Computed values

With r2SCAN with HSE06 band edges, we obtain for Zn on Li's site in Li2MgBr4 (Cmmm) a (1+/0) thermodynamic transition level above the valence band edge of 3.97 eV, a (1+/0) thermodynamic transition level below the conduction band edge of 1.83 eV, a (0/1-) thermodynamic transition level above the valence band edge of 4.34 eV and a (0/1-) thermodynamic transition level below the conduction band edge of 1.46 eV.